Computed values

| Crystal | Space group | System | Method | Remark | Result |
|---|---|---|---|---|---|
| wadsleyite (Mg2SiO4) | Imma | Mo substituting for Mg (site 2 of 3), 1 in 16 | AK13 | - | total spin moment per cell 1.997 μ_B |
| baddeleyite-type TiO2 | P21/c | In substituting for Ti, 1 in 8 | HSE06 | doubtful | total spin moment per cell 0.251 μ_B; largest on-site spin moment 0.094 μ_B |
| CdZn2Te3 | C2221 | B substituting for Zn (site 2 of 2), 1 in 8 | r2SCAN+D3(BJ) | doubtful | total spin moment per cell 0.111 μ_B; largest on-site spin moment 0.031 μ_B |
| Ba1 Mo1 O4 | C2/c | Si at the Mo position, site fraction 1/4 | LDA | - | total spin moment per cell 2 μ_B; largest on-site spin moment 0.516 μ_B |
| Bi2 I1 In1 S4 | C2/m | Sb at the S position (next to 1 Bi and 2 In), site fraction 1/24 | OFR2 | - | total spin moment per cell 1.003 μ_B; largest on-site spin moment 0.138 μ_B |
| BaSrAl4O8 | P-31m | neutral Al interstitial, 42-atom cell | PBEsol | - | total spin moment per cell 1 μ_B; largest on-site spin moment 0.102 μ_B |
| Ga1 In1 O4 Zn1 | R3m | H at the Ga position, site fraction 1/4 | r2SCAN+rVV10 | - | total spin moment per cell 2 μ_B; largest on-site spin moment 0.202 μ_B |
| Nb2 O6 V1 | P42/mnm | neutral O monovacancy (site 2 of 2), cell size N_atoms = 36 | HSEsol | not the ground state | total spin moment per cell 8 μ_B; largest on-site spin moment 2.039 μ_B |
| Al2 In3 P5 | Cm | neutral In monovacancy (site 2 of 3), cell size N_atoms = 30 | LDA | doubtful: the moment doesn't fit the electron count, so bands are partly filled on this k-mesh | total spin moment per cell 1.746 μ_B; largest on-site spin moment 0.529 μ_B |
| Cd4 Mg2 Se1 Te5 | Pmm2 | neutral Cd monovacancy (site 3 of 4), cell size N_atoms = 24 | PBEsol | doubtful: the moment doesn't fit the electron count, so bands are partly filled on this k-mesh | total spin moment per cell 0.716 μ_B; largest on-site spin moment 0.119 μ_B |
| CsNiC2N2Cl | I4/mmm | neutral Cs vacancy, 28-atom cell | r2SCAN | - | total spin moment per cell 3 μ_B; largest on-site spin moment 1.554 μ_B |
| Al5 As1 Sb4 | I-4 | neutral Al monovacancy (next to 4 Sb), cell size N_atoms = 40 | r2SCAN | doubtful: the moment doesn't fit the electron count, so bands are partly filled on this k-mesh | total spin moment per cell 0.750 μ_B; largest on-site spin moment 0.072 μ_B |